Calculated properties

4H-SiC(0001), with one OH on each top Si atom, recoil ejection of H from the surface, outward normal impulse on an outermost hydrogen atom bound to 1 surface oxygen atom, recoil energy 6.218 eV, one trajectory in a 0.98 nm² simulation cell at 0 K by r2SCAN molecular dynamics → restoring force on the hydrogen atom at t = 1.63 fs 5.29 eV/Å, restoring force on the hydrogen atom at t = 3.71 fs 5.26 eV/Å, restoring force on the hydrogen atom at t = 8.23 fs 1.05 eV/Å, restoring force on the hydrogen atom at t = 16.05 fs -0.03 eV/Å, restoring force on the hydrogen atom at t = 23.72 fs 0.03 eV/Å, restoring force on the hydrogen atom at t = 32.22 fs 0.02 eV/Å
amorphous In-Zn oxide (In:Zn = 5:1), O atom (of a hydroxyl; neighbours Zn at 1.96 Å (which has 4 O), In at 2.21 Å (6 O), In at 2.39 Å (6 O); H at 1.009 Å; 1.01 Å from the defect) at interstitial H (charge +1; as a hydroxyl; nearest metals Zn at 2.4 Å, In at 2.6 Å, In at 2.7 Å, In at 2.8 Å and Zn at 2.8 Å) by LAK ΔSCF on r2SCAN geometries (remark: a learned potential made the glass; without the cell's charged background, about 0.2 eV higher per unit of positive charge) → ΔBE(O 1s) relative to the O mean in the defect-free film 1.39 eV
alpha-quartz SiO₂, pair made of a Sn-for-Si substitution and a Hf-for-Si substitution, charge -1, spin 1/2, about C1 symmetry, nucleus: O with 1 Si at 1.58 Å and 1 Sn at 2.02 Å, 2.02 Å from the atom with the most spin by DFT-HSE06 (remark: a lower, rearranged state exists) → isotropic ¹⁷O hyperfine constant A_iso -123 MHz, anisotropic part b of the ¹⁷O hyperfine interaction (A∥ = a_iso + 2b) -25.0 MHz, oxygen-17 quadrupole coupling constant (QCC) 3.97 MHz, nuclear quadrupole coupling asymmetry η 0.82, net spin within the atom's Voronoi cell 0.157 electrons, atomic s spin population ρ_s (PAW sphere) 0.014 electrons
adsorbed Cr monomer on Si(100)-(2×1) with one H at each end of every surface dimer by rev-vdW-DF2 (remark: the same calculation in r2SCAN+rVV10 missed its lab check on metal adatoms; the adatom is metastable, as it's lower once it enters or rearranges the surface; it lies within the top layers, so is no ordinary adatom) → adatom adsorption energy, E_ads = E(slab+atom) − E(slab) − E(atom) -1.686 eV
amorphous In-Ga-Zn oxide (In:Ga:Zn = 3:1:1), O atom (neighbours Ga at 1.90 Å (which has 4 O), In at 2.09 Å (5 O), In at 2.22 Å (6 O), In at 2.43 Å (6 O); 2.0 Å from the defect) at an O vacancy (charge +2; the missing O was bonded to 2 In and 1 Ga; nearest metals Ga at 1.7 Å, In at 2.1 Å, In at 2.3 Å, In at 3.2 Å and Ga at 3.3 Å) by LAK ΔSCF on r2SCAN geometries (remark: not checked against measurements; a learned potential made the glass; without the cell's charged background, about 0.2 eV higher per unit of positive charge) → ΔBE(O 1s) relative to the O mean in the defect-free film 0.82 eV
HfSiO₄ (I4₁/amd), Fe interstitial, in the energetically most favorable arrangement on its migration route by DFT-PBEsol (remark: not checked against measurements) → relaxation volume in charge state 0 6.7 Å^3
Al₃V (I4/mmm), pair made of a vanadium vacancy and a N interstitial, tetragonal D0_22-ordered, space group I4/mmm (No. 139) by RPBE (remark: not checked against measurements) → formation energy relative to the most stable N site in the extreme Al-rich limit, where a native defect has zero formation energy 0.00 eV, formation energy relative to the most stable N site in the extreme V-rich limit, where a native defect has zero formation energy 1.38 eV, formation energy above that of the most favorable N site, for chemical potentials at the middle of their allowed range 0.33 eV
PH₃* dissociation to PH₂* + H* at the (111) surface of copper by harmonic transition-state theory on r2SCAN+rVV10//rev-vdW-DF2 (remark: the same calculation in rev-vdW-DF2 missed its lab check on barriers) → log10 k_fwd (s⁻¹) at 200 °C 8.1, log10 k_fwd (s⁻¹) at 300 °C 8.9, log10 k_fwd (s⁻¹) at 400 °C 9.4, log10 of the reverse rate constant in s⁻¹ at 300 °C, per site at unit coverages 6.2, log₁₀ of the surface reaction probability per collision from the gas phase at 300 °C 0.0
amorphous In-Ga oxide (In:Ga = 2:1), O atom (bonded to 2 In and 2 Ga; to 2 In and 1 Ga without the defect; 3.14 Å from the defect) at interstitial H (charge -1; as a hydroxyl; nearest metals Ga at 2.4 Å, In at 2.5 Å, In at 2.7 Å, In at 2.7 Å and In at 2.8 Å) by DFT-r2SCAN (remark: such values missed their lab check; a learned potential made the glass; metals trap two of the electrons, and in HSE06 such forms are almost never as stable as charge +1; the sign means little, as η is near 1) → nuclear quadrupole coupling constant C_Q of ¹⁷O 3.32 MHz, asymmetry parameter of the nuclear quadrupole interaction 0.95
a-SiO₂/a-InGaZnO₄ stack, O vacancy (charge 0; 3.2 Å into the amorphous SiO2 from the interface; nearest its centre are Si at 1.3 Å, Si at 1.4 Å and O at 2.2 Å) in a stack by PBEsol on HSE06 geometries (remark: atoms' shifts narrowly missed their lab check; one small model of the interface) → initial-state Si 2p BE with the defect minus that without it, for one atom 1.3 Å from the defect center -0.13 eV, initial-state Si 2p BE with the defect minus that without it, for one atom 1.4 Å from the defect center -0.11 eV, initial-state O 1s BE with the defect minus that without it, for one atom 2.2 Å from the defect center 0.10 eV, change in O 1s binding energy on introducing the defect (initial-state model, single-atom value, 3rd highest among 3 kinds of site 2.5 Å from the defect centre) -0.06 eV, defect-induced O 1s core-level binding energy shift (initial-state approximation, single atom at 2.5 Å from the defect centre, 2nd highest in value of 3 groups there) 0.03 eV, initial-state O 1s BE shift due to the defect for the atom with the highest of 3 distinct values 2.5 Å from its center 0.09 eV
amorphous InGaZnO₄, In atom (with a share of the trapped electrons; neighbours O at 2.14, 2.18, 2.30 and 2.32 Å; nearest metal Ga at 2.61 Å; 1.52 Å from the defect) at an O vacancy with one H 2.6 Å away (charge -1; as H on metal; the missing O was bonded to 1 In, 1 Ga and 1 Zn; the metals nearest to the vacant site are In at 1.5 Å, Ga at 1.6 Å, Ga at 2.6 Å, Ga at 3.5 Å and Ga at 3.6 Å) by DFT-r2SCAN (remark: not checked against measurements; a learned potential made the glass; the structure isn't a minimum in HSE06; metals trap two of the electrons, and in HSE06 such forms are almost never as stable as charge +1; without the cell's charged background, about 0.2 eV higher per unit of positive charge; with the core hole its sign may differ) → initial-state In 1s core-level shift (CLS) from the mean In binding energy in the defect-free film -0.04 eV, initial-state In 1s core-level binding energy shift relative to the same atom in the defect-free structure 0.19 eV
Si₄₀O₇₀ model of amorphous SiOₓ with x = 1.75, one HF molecule, bottleneck geometry for a single cell: centre to nearest atom of the empty glass 2.72 Å, shortest guest–glass separation H···O 2.05 Å by rev-vdW-DF2 on r2SCAN+rVV10 geometries (remark: not checked against measurements; the glass is a bond-switching model) → activation energy for permeation, from the gas phase to the top of the easiest path through the glass -0.17 eV, E_TS − E_min for diffusion (TS: highest point of the easiest path through the glass, min: lowest-energy site) 0.40 eV
HfZrO₄ (Pc), pair made of a W-for-Hf substitution and a C-for-O substitution, polar orthorhombic phase, Hf and Zr in alternate (001) planes, charge +1, spin 1/2, on the O site with 2 Hf and 1 Zr at a mean 2.11 Å, about C1 symmetry, nucleus: W with 1 C at 1.85 Å and 6 O at 1.99 to 2.28 Å, part of the defect, 1.85 Å from the atom with the most spin by r2SCAN on HSE06 geometries (remark: this charge is never the stable one) → net spin within the atom's Voronoi cell 0.171 electrons
one additional N atom incorporated in an amorphous TiN matrix, single periodic cell, energetically preferred site, surrounded by Ti at 1.97, 2.01, 2.06, 2.18, 2.37 Å, static energies without ZPE by DFT-r2SCAN (remark: not checked against measurements; a most stable site has a host atom moved to another place, and a lower one may have been missed; a learned potential made the glass) → solution energy per atom at the most stable site relative to N₂ gas -2.42 eV
substrate-free cubic CeO₂ film (Fm-3m fluorite phase, (100) orientation, 6 cation layers), adsorbate density 3 HF/29 Å² on each face by LDA on r2SCAN+rVV10 geometries (remark: not checked against measurements) → specific surface energy (mean of both faces, relative to the crystal and free HF at 0 K) -1.35 J m⁻², relative energy with respect to bulk fluorite (Fm-3m) and gas-phase HF at 0 K -414.9 meV per cation, E_ads per HF on the clean slab (negative if exothermic) -2.002 eV
clean hexagonal La₂O₃(0001), O atom (bonded to C, and to La of the surface; one of 3 alike) of intact adsorbed Mo(CO)6, θ = 0.83 nm⁻² by HSE06 ΔSCF on r2SCAN+rVV10 geometries (remark: its lab check passed, but had no case like this; the substrate's O line converged slowly; a bond of the surface opens; a little less sure, as it converged slowly) → E_B(O 1s) − E_B(substrate O 1s) 4.57 eV
Zr(NMe2)4 adsorbed on a free monolayer of WSe2, 0.66 intact molecules per nm² by r2SCAN+rVV10 → Bader net charge on the adsorbed molecule or its fragments 0.01 e, adsorption-induced vacuum level shift -0.17 eV
BH₂OC(CH₃)(CHC(CH₃)(O)) adsorbate on Rh(100) by rev-vdW-DF2 (remark: a lower, chelated state may have been missed; some starts fell apart, so it may be short-lived) → shortest B–Rh bond length between adsorbate and surface 2.23 Å, shortest H–Rh bond length between adsorbate and surface 1.65 Å, shortest C–Rh bond length between adsorbate and surface 2.12 Å, shortest O–Rh bond length between adsorbate and surface 2.15 Å, length of the longest B-H bond within the adsorbed species 1.46 Å, B-O bond length of the adsorbed species 1.41 Å
cubic Y₂O₃, pair made of a Zr-for-Y substitution and a Hf-for-Y substitution, charge 0, on the Y site with 6 O at 2.25 to 2.33 Å, atom: Zr with 5 O at 2.09 to 2.36 Å, part of the defect by HSE06 ΔSCF on r2SCAN geometries (remark: such values missed their lab check, which had only other elements) → ΔE_B(Zr 3d) relative to Zr_Y (q = +1) -2.21 eV
wurtzite GaN, pair made of a Mn-for-Ga substitution and a Ca-for-Ga substitution, energetically preferred configuration in each charge state by DFT-HSE06 (remark: not checked against measurements) → (0/+1) charge transition level above the VBM 0.88 eV, d(E_T − E_V)/dp, +1/0 level 4 meV/GPa, d[E_C − ε(+1/0)]/dP 34 meV/GPa
a-In–Ga–Zn–O with cation ratio In:Ga:Zn = 10:1:1, In atom (bonded to 6 O; 3.31 Å from the defect) at an O vacancy with one H 3.1 Å away (charge -1; as H on metal; the missing O was bonded to 4 In; the metals nearest to the vacant site are In at 1.7 Å, In at 1.9 Å, In at 2.2 Å, In at 3.1 Å and In at 3.7 Å) by DFT-r2SCAN (remark: not checked against measurements; a learned potential made the glass; it may ionize in a larger cell; metals trap two of the electrons, and in HSE06 such forms are almost never as stable as charge +1; without the cell's charged background, about 0.2 eV higher per unit of positive charge; with the core hole its sign may differ) → initial-state In 1s core-level shift (CLS) from the mean In binding energy in the defect-free film -0.26 eV, initial-state In 1s core-level binding energy shift relative to the same atom in the defect-free structure -0.16 eV
gas-phase dissociation Ir(iPr-amd)(C2H4)⁺ → Ir(C2H4)⁺ + iPr-amd, iPr-amd: N,N'-diisopropylacetamidinato by ωB97M-V//ωB97X-D3(BJ) (remark: not checked against measurements) → D(0 K) 5.10 eV
CH₄ on fluorinated MgO(111) (13.1 bridging F/nm²), 1.09 intact molecules per nm² by r2SCAN+rVV10 → closest-contact distance between adsorbate H and surface Mg atoms not bonded to each other 3.40 Å, largest change in C-H bond length on adsorption 0.001 Å
a-In–Ga–Zn–O with cation ratio In:Ga:Zn = 1:3:6, Zn atom (bonded to 4 O at 1.91 to 2.00 Å), quenched sample no. 6, free of defects by LAK on r2SCAN geometries (remark: such values missed their lab check; a learned potential made the glass; the sign means little, as η is near 1) → C_Q(⁶⁷Zn) -11.9 MHz
bare rutile TiO2(110), ordered monolayer of the thiol C2H6S (R-SH → RS* + H*, R = ethyl, H* on a surface anion), 2.61 molecules per nm², 1 per cell by BEEF-vdW on rev-vdW-DF2 geometries (remark: not checked against measurements; sensitive to the slab's thickness; protons moved, so the layer isn't quite the equation's product) → average reaction energy per adsorbate (uncoated surface and gas as reference, negative = favourable) -0.70 eV
OH/H-terminated Ge(100)-(2×1) (one of each per dimer, all OH on the same side of the dimer row), surface O atom (bonded to Ge, and to Ti of the adsorbate; level with the adsorbate-free surface's top heavy atom) beside the adsorbed product of the step O-H* + Ti(NMe2)4 → O-Ti(NMe2)3* + HNMe2, θ = 0.78 nm⁻² by r2SCAN on r2SCAN+rVV10 geometries (remark: the product may have lower forms) → atoms-in-molecules (AIM) charge on O in the ground state -1.23 e, O Bader charge (core-hole state, incl. hole charge) -0.76 e
reaction Ti(CH3CH(CH3)O)3(CH3C(CH3)O)* → Ti(CH3CH(CH3)O)3* + CH3C(CH3)O* on Si/Ti-terminated C54-TiSi2(131) (axes a < b < c) by rev-vdW-DF2 (remark: this method puts whole depositions too far uphill) → reaction energy E_rxn, non-interacting separate adsorbates -1.17 eV
single I atom on CoSi(100) (Co/Si termination) with 20.5 preadsorbed Co per nm², A = 1.17 nm² by optB88-vdW//rev-vdW-DF2 (remark: the same calculation in rev-vdW-DF2 missed its lab check on clean surfaces) → adsorption energy E_ads (negative = bound) -3.24 eV, change in E_ads with respect to the pristine surface (positive = less strongly bound) -0.56 eV
an O vacancy near the interface of amorphous HfO2 on amorphous Al2O3, 0.9 Å into the amorphous Al2O3 from interface 1, at a site bonded to 2 Al + 1 Hf, Fermi level at the VBM of amorphous HfO2, against O2 molecules by DFT-r2SCAN (remark: one site in one model; not checked against measurements) → formation energy (q = +1) 4.27 eV, formation energy (q = 0) 6.93 eV
In₂O₃ (bixbyite), (111) surface, no adsorbates, ligand transfer O* + POCl3 → O-POCl2* + Cl*, which hands Cl to a top In atom (originally bonded to 5 O), cell area 1.78 nm² by RPBE//r2SCAN+rVV10 (remark: not checked against measurements; the ligand ends on another atom) → ΔE from the separated reactants to the product -1.49 eV, best-site reaction energy, ΔE_r, with the separated reactants as the zero of energy -1.78 eV
a-In–Ga–Zn–O with cation ratio In:Ga:Zn = 1:2:1, O atom (bonded to 3 Ga; 2.69 Å from the defect) at an O vacancy holding one H (charge -1; as H on metal; the missing O was bonded to 2 Ga and 1 Zn; nearest metals Ga at 1.4 Å, Ga at 2.1 Å, Zn at 2.6 Å, Ga at 2.9 Å and Ga at 3.1 Å) by LAK on r2SCAN geometries (remark: such values missed their lab check; a learned potential made the glass; it may ionize in a larger cell; metals trap two of the electrons, and in HSE06 such forms are almost never as stable as charge +1) → nuclear quadrupole coupling constant C_Q of ¹⁷O 5.82 MHz
the reaction CH3CH(CH3)OH* → CH3CH(CH2)OH* + H* on Ir(111) precovered with 1.9 (MeCp) per nm², 1.61 nm² cell by optB88-vdW//rev-vdW-DF2 (remark: the same calculation in rev-vdW-DF2 missed its lab check on clean surfaces' barriers; any barrier to entering the layer is left out) → apparent activation barrier, referenced to the gas-phase reactant 0.12 eV